Calculated properties

IrB in P63/mmc, No. 194 / rev-vdW-DF2 (remark: without LO-TO splitting) / maximum zone-center phonon frequency (no LO-TO splitting) 625 cm^-1
ordered Cd0.2Zn0.8Se in R3m, No. 160, under biaxial strain of -0.75% in the (0001) plane / Stillinger-Weber (force field) (remark: without LO-TO splitting) / maximum zone-center phonon frequency (no LO-TO splitting) 334 cm^-1